(0001)-oriented GaN with NH₂ (θ = 0.75) and NH₃ (θ = 0.25) preadsorbed on separate top Ga atoms, plus HCl adsorbed at an areal density of 5.7 × 10¹⁴ cm⁻², 1.05 nm² cell by r²SCAN+rVV10 (remark: a rebuilt layer, which a real surface needn't reach; the polar slab has an unscreened field) => vacuum-referenced VBM of the slab's upper half -6.16 eV, LUMO level of the upper half of the slab relative to vacuum -2.94 eV